First-principles data

formula, system, method, remark, "ΔG_TS1 vs. isolated reactants (Si–O bond making plus 2 H transfers, T = 25 °C) [kJ mol⁻¹]", Gibbs free energy at 25 °C of adduct intermediate Int1 referenced to the infinitely separated reactants [kJ mol⁻¹], G(TS2) − G(separated reactants) for the Si–Si bond-breaking step at 25 °C [kJ mol⁻¹], "ΔG of the second intermediate vs. separated reactants (bond broken, new group bound to the center, 25 °C) [kJ mol⁻¹]", Gibbs free energy of TS3 (2 H transfers) relative to the separated reactants at 25 °C [kJ mol⁻¹], "relative free energy of the product complex (PC) at 25 °C, with the sum of the isolated reactants set to zero [kJ mol⁻¹]"
OH⁻ attack on the Si-Si bond of SiF3-SiH2CH3 in aqueous solution (carbon-doped silicon cluster model), "plus 3 explicit H2O, etchant conc. 1 M, proceeding associatively", PBE0-D3(BJ)/SMD//B3LYP-D4, this method missed its lab check, 38.6, -54.1, 40.3, 22.3, 24.7, -151.0